Computed values

compound  space group  method  remark  result
MnGa2Al6  P-62c  SOGGA  -  average volume per atom 15.2 Å³/atom
ZrNiCuSi2  I-4m2  HSE06  -  computed bandgap energy 0.00 eV
Li4H16PN3C4O12  P1  MACE-MPA-0+D3(BJ) (machine-learned potential)  doubtful: it relaxed to a cell whose proportions differ from the given one's by over 8%  average volume per atom 10.0 Å³/atom
Cd3Hg2S4Te  Imm2  WC  doubtful: the gap is so narrow that the bands may be crossed or inverted  computed bandgap energy 0.05 eV